Calculated properties

When CdZnTe2 (R3m) (-1.5% biaxial strain in the (0001) plane) is calculated with HSE06@PBE, the calculated band gap is 1.58 eV.
Experiment gives unstrained FeSi (P213) a band gap of 0.04 eV (approximate, correlated semiconductor, low-temperature gap). When ε-FeSi (P213, no. 198) (-0.5% biaxial strain in the (111) plane) is calculated with LDA (remark: doubtful: the gap is so narrow that the bands may be crossed or inverted), the calculated band gap is 0.11 eV.
When trigonal ordered PtS0.5Se1.5 (P3m1, no. 156) is calculated with HSE06, the calculated band gap is 0.00 eV.
When HfO2 (monoclinic, P21/c) is measured, the band gap is 6.0 eV (approximate). We ran HSE06 on anatase HfO2 and found that its calculated band gap is 6.12 eV.
When orthorhombic ordered GaP0.25As0.5Sb0.25 (Amm2, no. 38) (+2% uniaxial strain along [010]) is calculated with r²SCAN+D3(BJ), the calculated band gap is 0.00 eV.
We ran r²SCAN+rVV10 on monoclinic ordered Sb2Se0.5Te2.5 (Cm, no. 8) (at 4 GPa) and found that its calculated band gap is 0.00 eV.
When a 2D form of InI is calculated with TPSS, the calculated band gap is 2.10 eV.
We ran HSE06 on tetragonal Na2KAsO4 (I-42m, no. 121) and found that its calculated band gap is 5.48 eV.
Experimentally, ZnO (P63mc) has a band gap of 3.2 eV (bulk). We ran LDA on BCT-ZnO and found that its calculated band gap is 0.67 eV.
We ran HSE06@PBE on monoclinic ordered Ba0.5Ca0.5Mg2P2 (P2/m, no. 10) (+2% biaxial strain in the (100) plane) and found that its calculated band gap is 1.91 eV.
As measured, ZnTe (F-43m) has a band gap of 2.2 eV (approximate). We ran PBEsol+D3(BJ)+U on rhombohedral ZnTe (R3m, no. 160) and found that its calculated band gap is 1.56 eV.
When trigonal GeTi3O8 (P312, no. 149) (-4.5% uniaxial strain along [0001]) is calculated with HSE06, the calculated band gap is 5.26 eV.